First-principles data

an SnS-type monolayer of GeSe, at -1% biaxial strain, uniform polarization reversal at fixed lattice, s is the path length over all atoms by r2SCAN+rVV10 (remark: not checked against measurements; the gap closes away from the polar form, so it's sensitive to the k-mesh) => E(s = 0.17 Å) − E(s = 0) 43.8 meV per 4-atom cell, E(s = 0.36 Å) − E(s = 0) 236.4 meV per 4-atom cell, E(s = 0.57 Å) − E(s = 0) 367.6 meV per 4-atom cell, E(s = 0.85 Å) − E(s = 0) 238.5 meV per 4-atom cell, E(s = 1.05 Å) − E(s = 0) 222.2 meV per 4-atom cell